bare (111) surface of cubic bixbyite In2O3, Cl atom (in ClF; bonded to F, and to O of the surface) of reacted ClF3 (split into ClF2 (on In and O) and F (on In)), at a coverage of 0.56/nm² by PBEsol ΔSCF on r2SCAN+rVV10 geometries (remark: its lab check passed, but had no case like this; other products may be lower; less sure, as electrons probably drifted into a level that the hole pulls down) → core-level Cl 2p3/2 binding energy (from the vacuum level of the adsorbate-free surface, calibrated to one measured line) 208.89 eV
amorphous HfO2/monolayer WSe2 stack, added Cl atom (bonded to 1 Hf at 2.38 Å; 1.2 Å into the amorphous HfO2 from the interface) at an O dangling bond (backed by one Hf) with Cl in place of the O (charge 0; 1.2 Å into the amorphous HfO2 from the interface) in a stack by r2SCAN ΔSCF on HSE06+D3(BJ) geometries (remark: atoms' shifts narrowly missed their lab check; one small model of the interface) → core-level Cl 2p3/2 binding energy (from the valence band maximum of monolayer WSe2, calibrated to one measured line) 197.26 eV
p(2×2) asymmetric-dimer reconstruction of clean Ge(100), Cl atom (in Cl3Ti; bonded to Ti; Cl-Ti 2.19 Å) of the adsorbed product of the step TiCl4 → TiCl3* + Cl*, at a coverage of 0.78/nm² by PBEsol ΔSCF on r2SCAN+rVV10 geometries (remark: its lab check passed, but had no case like this; the product may have lower forms; less sure, as electrons probably drifted into a level that the hole pulls down) → core-level Cl 2p3/2 binding energy (from the vacuum level of the adsorbate-free surface, calibrated to one measured line) 203.82 eV
bare Ni(111), Cl atom (in ClMoO2; bonded to Mo) of reacted MoO2Cl2 (split into ClMoO2 (on Ni) and Cl (on Ni)), coverage 1.20 per nm² by RPBE ΔSCF on r2SCAN+rVV10 geometries (remark: its lab check passed, but had no case like this; other products may be lower) → core-level Cl 2p3/2 binding energy (from the Fermi level, calibrated to one measured line) 198.48 eV
clean (111) surface of gold, Cl atom (in Cl4Mo; bonded to Mo; Cl-Mo 2.31 Å) of the adsorbed product of the step MoCl5 → MoCl4* + Cl*, at a coverage of 0.86/nm² by PBEsol ΔSCF on r2SCAN+rVV10 geometries (remark: its lab check passed, but had no case like this; the real surface's full reconstruction is left out; the product may have lower forms) → core-level Cl 2p3/2 binding energy (from the Fermi level, calibrated to one measured line) 197.93 eV
bare amorphous Al2O3 substrate, Cl atom (bonded to Al) of intact adsorbed AlCl3, at a coverage of 0.90/nm² by r2SCAN ΔSCF on r2SCAN+rVV10 geometries (remark: its lab check passed, but had no case like this; one small patch, and a learned potential made the glass; partly dissociated, with a bond stretched by over 18%; a bond of the surface opens) → core-level Cl 2p3/2 binding energy (from the vacuum level of the adsorbate-free surface, calibrated to one measured line) 204.93 eV
clean (110) surface of copper, Cl atom (in Cl4Mo; bonded to Mo, and to 2 Cu of the surface; one of 2 alike) of the adsorbed product of the step MoCl5 → MoCl4* + Cl*, at a coverage of 0.93/nm² by RPBE ΔSCF on r2SCAN+rVV10 geometries (remark: its lab check passed, but had no case like this; the product may have lower forms) → core-level Cl 2p3/2 binding energy (from the Fermi level, calibrated to one measured line) 198.87 eV
bare Co(0001), Cl atom (bonded to 3 Co of the surface) of the adsorbed product of the step AlCl3 → AlCl2* + Cl*, coverage 1.19 per nm² by RPBE ΔSCF on r2SCAN+rVV10 geometries (remark: its lab check passed, but had no case like this; the product may have lower forms) → core-level Cl 2p3/2 binding energy (from the Fermi level, calibrated to one measured line) 198.69 eV
α-quartz SiO2(10-10) bearing 7.6 vicinal Si-OH per nm², Cl atom (bonded to Al; accepting an H bond from O; one of 2 alike) of intact adsorbed AlCl3, at a coverage of 0.76/nm² by PBEsol ΔSCF on r2SCAN+rVV10 geometries (remark: its lab check passed, but had no case like this) → core-level Cl 2p3/2 binding energy (from the vacuum level of the adsorbate-free surface, calibrated to one measured line) 205.06 eV
bare Ta(110), Cl atom (bonded to 3 Ta of the surface) of the adsorbed product of the step AlCl3 → AlCl2* + Cl*, coverage 0.81 per nm² by PBEsol ΔSCF on r2SCAN+rVV10 geometries (remark: its lab check passed, but had no case like this; the product may have lower forms) → core-level Cl 2p3/2 binding energy (from the Fermi level, calibrated to one measured line) 199.76 eV
bare amorphous HfO2 substrate, Cl atom (in Cl3Hf; bonded to Hf; Cl-Hf 2.35 Å) of reacted HfCl4 (split into Cl3Hf (on Hf and O) and Cl (on Hf)), at a coverage of 0.84/nm² by r2SCAN ΔSCF on r2SCAN+rVV10 geometries (remark: its lab check passed, but had no case like this; one small patch, and a learned potential made the glass; other products may be lower) → core-level Cl 2p3/2 binding energy (from the vacuum level of the adsorbate-free surface, calibrated to one measured line) 203.75 eV
clean (111) surface of iridium, Cl atom (in Cl3Mo; bonded to Mo) of the adsorbed product of the step MoCl4* → MoCl3* + Cl* (earlier: MoCl5 dissociates at its bond to Cl), at a coverage of 0.98/nm² by RPBE ΔSCF on r2SCAN+rVV10 geometries (remark: its lab check passed, but had no case like this; the product may have lower forms; a charge-transfer final state, so the main line may lie higher) → core-level Cl 2p3/2 binding energy (from the Fermi level, calibrated to one measured line) 197.48 eV